Calculated properties

crystal & space group & method & result \\
\hline
BaCaGeO$_4$ & P2$_1$/m & r²SCAN & electron occupation of the 2p subshell per oxygen atom 5.2; occupied O 2p band center relative to the valence band maximum -1.59 eV \\
ZnCoF4 & C2/c & r2SCAN+U & average net Bader charge per Zn atom 1.53 e; average net Bader charge per Co atom 1.57 e; average net Bader charge per F atom -0.77 e \\
Sc$_2$CoPt$_9$ & P4/mmm & r²SCAN & density of states at the Fermi energy including spin-orbit interaction 0.73 per eV per atom; SOC-corrected cohesive energy 5.66 eV atom⁻¹ \\
CoZn5 & Cmmm & r²SCAN & elastic constant C$_{44}$ 58.8 GPa; elastic constant C$_{55}$ 84.3 GPa; elastic constant C$_{66}$ 61.8 GPa \\
Er2Zn17 & R-3m & r²SCAN & elastic constant C$_{11}$ 184 GPa; elastic constant C$_{12}$ 59.8 GPa; elastic constant C$_{13}$ 49.2 GPa; elastic constant C$_{33}$ 194 GPa; elastic constant C$_{44}$ 61.0 GPa; elastic constant C$_{14}$ -3.0 GPa \\
Ra3Co2H12 & P-3m1 & r²SCAN & m$_e$* in the ab plane 1.8 m_e; electron effective mass along c 1.1 m_e \\
GeAs$_4$Te$_7$ & P$\bar{3}$m1 & r2SCAN+rVV10 & principal component of the electric field gradient at the germanium site 0.95 ×10²¹ V/m²; asymmetry parameter of the electric field gradient at Ge 0.00; magnitude of the Ge quadrupole coupling constant 4.51 MHz; Ge NQR frequency ν$_{NQR}$ (highest line) 0.751 MHz \\
ZnPtTeO$_6$ & P$\bar{3}$1c & r²SCAN & principal component of the electric field gradient at the zinc site -0.42 ×10²¹ V/m²; asymmetry parameter of the electric field gradient at Zn 0.00; magnitude of the Zn quadrupole coupling constant 1.25 MHz; Zn NQR frequency ν$_{NQR}$ (highest line) 0.374 MHz; principal component of the electric field gradient at the tellurium site 7.14 ×10²¹ V/m²; asymmetry parameter of the electric field gradient at Te 0.00 \\
C$_{10}$H$_8$N$_2$O$_2$S$_2$Sn & P$\bar{1}$ & r2SCAN+rVV10 & average electron effective mass 3.20 m_e \\
KHg$_2$CoO$_4$ & I222 & r2SCAN+U & electron DOS mass m$_{de}$ 1.0 m_e; 300 K effective density of conduction-band states N$_C$ 2.5e+19 per cm³; E(next same-spin CB) − E(lowest CB) 0.33 eV; energy of the opposite-spin conduction band minimum above the CBM 0.00 eV; m$_h$* 1.3 m_e; valence band DOS mass 2.0 m_e \\
CaY2SnO6 & R3 & r2SCAN with spin–orbit coupling & valence-band spin splitting 0.00 meV; spin-orbit-induced spin splitting in the conduction band 0.00 meV \\
AuInSn$_2$ & Cmcm & r²SCAN & reflectance at a wavelength of 450 nm 79 %; reflectance at a wavelength of 550 nm 79 %; reflectance at a wavelength of 633 nm 79 %; reflectance at a wavelength of 650 nm 79 % \\